When a nearest-neighbor Mg_Si–O_N pair in beta-silicon nitride (charge 0, spin 1/2, on the N site with 3 Si at a mean 1.74 Å, about C1 symmetry, nucleus: Si with 4 N at 1.73 to 1.74 Å, 3.34 Å from the atom with the most spin) is calculated with PBEsol on HSE06 geometries (remark: the isotropic part lacks core polarization), the isotropic HFCC of ²⁹Si is 4.29 MHz and the axial component b of the ²⁹Si hyperfine tensor (A∥ = a + 2b) is -0.39 MHz. We ran DD-PBE0 on HSE06 geometries on a Co_i center in silicon-I (charge +1, spin 1, about Td symmetry, nucleus: Si with 4 Si at 2.35 to 2.36 Å, 4.73 Å from the atom with the most spin, mean of 4 alike) (remark: the isotropic part lacks core polarization) and found that its isotropic HFCC of ²⁹Si is 0.56 MHz and its axial component b of the ²⁹Si hyperfine tensor (A∥ = a + 2b) is -0.14 MHz. We ran DD-PBE0 on HSE06 geometries on a vacancy of C in 4H-SiC in P63mc (4H polytype, charge +1, spin 1/2, on the quasi-cubic site of C, about Cs symmetry, nucleus: Si with 4 C at 1.88 to 1.89 Å, 5.1 Å from the atom with the most spin) (remark: the isotropic part lacks core polarization) and found that its isotropic HFCC of ²⁹Si is -14.0 MHz and its axial component b of the ²⁹Si hyperfine tensor (A∥ = a + 2b) is -1.01 MHz. When a nearest-neighbor F_O–Ge_Si pair in low quartz (silica) (charge 0, spin 1/2, about C1 symmetry, nucleus: Si with 4 O at 1.61 to 1.62 Å, 2.98 Å from the atom with the most spin) is calculated with r2SCAN on HSE06 geometries (remark: the isotropic part lacks core polarization), the isotropic HFCC of ²⁹Si is 4.73 MHz and the axial component b of the ²⁹Si hyperfine tensor (A∥ = a + 2b) is 0.44 MHz.